Q: What does optPBE-vdW give for ZnCu2GeS3Te [Aem2, No. 39] (remark: doubtful: it includes the strain energy of another functional's geometry)?
A: The enthalpy of formation is -0.41 eV per atom.

Task: estimate the r²SCAN result for Al5Nb [R32, No. 155].
Answer: enthalpy of formation -0.27 eV per atom

Q: What does optB86b-vdW give for Ru7PtNi2 [P3m1] (remark: doubtful: it includes the strain energy of another functional's geometry)?
A: The enthalpy of formation is 0.07 eV per atom.

Task: estimate the MS0 result for TiVO4 [I-4m2].
Answer: enthalpy of formation -2.92 eV per atom

Q: What does TM give for PdCuCo10 [P-6m2, No. 187] (remark: doubtful: it includes the strain energy of another functional's geometry)?
A: The enthalpy of formation is 0.06 eV per atom.

Task: estimate the MACE-MPA-0 (machine-learned potential) result for HgMgGe2As4 [I-4, No. 82].
Answer: enthalpy of formation -0.11 eV per atom

Q: What does LDA give for Cd3P2O8 [P-1, No. 2] (remark: doubtful: it includes the strain energy of another functional's geometry)?
A: The enthalpy of formation is -2.10 eV per atom.

Q: What does vdW-DF give for TaWTe4 [Cmm2, No. 35] (remark: doubtful: it includes the strain energy of another functional's geometry)?
A: The enthalpy of formation is -0.02 eV per atom.

Q: What does PBEsol give for WMoC2 [P-6m2, No. 187]?
A: The enthalpy of formation is -0.24 eV per atom.

Task: estimate the PBEsol result for PdTl2F3Br [Amm2, No. 38].
Answer: enthalpy of formation -1.31 eV per atom

Q: What does r²SCAN give for Zn2Ba2AsSbF2 [P4mm, No. 99]?
A: The enthalpy of formation is -2.04 eV per atom.

Q: What does WC give for BaSrSnBiO6 [F-43m] (remark: doubtful: it includes the strain energy of another functional's geometry)?
A: The enthalpy of formation is -2.05 eV per atom.